DFT results

crystal; symmetry; theory; result
orthorhombic BaGaBi₂; #63; r2SCAN+rVV10; magnetic moment 0.00 μB/atom
rhombohedral LuCuO₂; #166; r²SCAN; average volume per atom 11.8 Å³ per atom